According to PBE+D3(BJ), monoclinic PtSnS4 (P2/m) (-1% isotropic strain within the (100) plane) has an average volume per atom of 20.0 Å³/atom.